Ba8Pd3P (space group R-3m), S substituting for P, 1 in 4 by HSE06 => ΔE_sub -1.64 eV
Al2La3 (space group P4/mbm), strontium substituting for lanthanum (SrLa) (6-fold site), substituted fraction x = 1/18 by r2SCAN => ΔE_sub 0.55 eV
Co3CrTa2 (space group R-3m), manganese substituting for cobalt (MnCo), substituted fraction x = 1/12 by SevenNet-l3i5 (machine-learned potential) => ΔE_sub -0.08 eV
ZrCuCsSe3 (space group Cmcm), bromine substituting for selenium (BrSe) (6-fold site), substituted fraction x = 1/18 by r2SCAN+rVV10 (remark: doubtful: it includes the strain energy of another functional's geometry) => ΔE_sub -0.08 eV
ordered Ge0.0625Si0.9375 (space group R3), aluminum substituting for silicon (AlSi) (site 5 of 7), substituted fraction x = 1/30 by PBEsol => ΔE_sub 0.35 eV
YSi2 (space group P6/mmm), copper substituting for silicon (CuSi), substituted fraction x = 1/16 by TM (remark: doubtful: it includes the strain energy of another functional's geometry) => ΔE_sub -1.19 eV
ordered PbSe0.4Te0.6 (space group Fmmm), indium substituting for lead (InPb) (next to 5 Se and 1 Te), substituted fraction x = 1/15 by r2SCAN => ΔE_sub 0.61 eV
Cu2Au4Ba3 (space group C2/m), lithium substituting for copper (LiCu), substituted fraction x = 1/6 by HSE06 => ΔE_sub -0.22 eV
ordered Y4Ge2.5Sn0.5 (space group I-4), antimony substituting for germanium (SbGe) (site 1 of 2), substituted fraction x = 1/10 by PBEsol => ΔE_sub -0.33 eV
ordered Cd0.25Hg0.75S (space group Pmn21), zinc substituting for cadmium (ZnCd), substituted fraction x = 1/4 by PBEsol => ΔE_sub -0.29 eV
fluorite-type NiSi2, magnesium substituting for silicon (MgSi), substituted fraction x = 1/32 by r2SCAN (remark: doubtful) => ΔE_sub -0.46 eV
epsilon-W2C, chromium substituting for tungsten (CrW), substituted fraction x = 1/18 by HSE06 => ΔE_sub 1.16 eV
GaPd3Sr2Ge4 (space group C222), potassium substituting for strontium (KSr), substituted fraction x = 1/6 by PBEsol => ΔE_sub 1.94 eV
Pd3Fe (space group C2/m), silver substituting for palladium (AgPd) (site 3 of 3), substituted fraction x = 1/24 by HSE06 (remark: doubtful: it includes the strain energy of another functional's geometry) => ΔE_sub 0.46 eV
Ni7Co2Fe3 (space group Pm), zinc substituting for nickel (ZnNi) (site 3 of 4), substituted fraction x = 1/14 by PBEsol => ΔE_sub 0.05 eV
TiSn2O4 (space group P42/mbc), hafnium substituting for tin (HfSn), substituted fraction x = 1/8 by PBEsol (remark: doubtful) => ΔE_sub -1.86 eV